DFT results

1. Si on C's site near the interface of SiO2 on the polar faces of 4H-SiC (model 3), 3.0 Å into the 4H-SiC from interface 2, the C face, (000-1), of 4H-SiC against SiO2, at a site bonded to 4 Si: DFT-HSE06 (remark: one site in one model; one charge is only metastable; this method missed its lab check; includes rebonding) Franck–Condon level for -1 → 0 above the valence band top of 4H-SiC 1.24 eV, Franck-Condon shift in the final state of the -1 → 0 charge transition 2.03 eV, mass-weighted structural difference between the equilibrium geometries in charge states 0 and -1 12.5 amu^½ Å